{"compound": "Ba2ScFeO6", "space_group": "Fm-3m", "system": "neutral Sc vacancy, 40-atom cell", "method": "N12", "remark": "not the ground state", "total spin magnetic moment of the cell [μB]": 15, "largest on-site spin moment [μB]": 2.090}
{"compound": "scheelite ScVO4", "system": "W dopant on a vanadium site, substituted fraction x = 1/8", "method": "PBEsol", "total spin magnetic moment of the cell [μB]": 1, "largest on-site spin moment [μB]": 0.149}
{"compound": "2H-MoTe2", "space_group": "P63/mmc, No. 194", "system": "La dopant on a Mo site, substituted fraction x = 1/8", "method": "LDA", "remark": "doubtful: the moment doesn't fit the electron count, so bands are partly filled on this k-mesh", "total spin magnetic moment of the cell [μB]": 1.45, "largest on-site spin moment [μB]": 0.197}
{"compound": "Mg3ZnO4", "space_group": "Cm, No. 8", "system": "Li dopant on a Mg site (site 1 of 3), substituted fraction x = 1/12", "method": "MS0", "total spin magnetic moment of the cell [μB]": 0.999, "largest on-site spin moment [μB]": 0.171}